Simulation summary

r²SCAN+rVV10 predicts that the reaction Si-N + CH3OH → Si-OCH3 + H-N of one molecule with one Si-N bond in amorphous SiCN:H with a hydrogen content of 39 at.% (simulation cell Si36N22C28H54) (at one 1.79 Å bond picked for a low product, with the attacked Si bonded to 4 N, and the leaving N to 3 Si at angles of 112° and 127° to the bond) (remark: not checked against measurements; the glass is a bond-switching model) has an initial-state energy (molecule next to the bond) referenced to the free gas and the bare glass of -0.54 eV.
r²SCAN-D4//PBE0-D3(BJ) predicts that the gas-phase reaction SnH3I → SnH2 + HI (remark: not checked against measurements) has a molar enthalpy of reaction, Δ_rH_m, at 298 K of 190.5 kJ/mol.